PBEsol run on MgSr5S6 [#12], +2.4% uniaxial strain parallel to [010] finished: calculated smallest direct gap = 2.813 eV
optB88-vdW run on InHf4B2P [#187] finished: formation energy = -0.7 eV/atom